First-principles data

## tetragonal AuNi5 (space group P4/mmm)
WC results
density of electronic states g(E) within roughly 0.2 eV on either side of the Fermi level: 1.592 states/eV per atom
DOS spin polarization near E_F: -75.00 %
largest atomic spin magnetic moment: 0.665 μ_B